{"compound": "monoclinic Ag3Br2S2", "space_group": "#12", "method": "DFT (r2SCAN)", "colour parameter L*": 40, "CIELAB red-green coordinate a*": 5, "color parameter b*": -12, "CIELAB chroma": 13}
{"compound": "HfTiRu", "space_group": "Imma", "method": "DFT (r2SCAN)", "spectral reflectance R(λ) at 450 nm [%]": 54, "spectral reflectance R(λ) at 550 nm [%]": 56, "spectral reflectance R(λ) at 633 nm [%]": 58, "spectral reflectance R(λ) at 650 nm [%]": 58}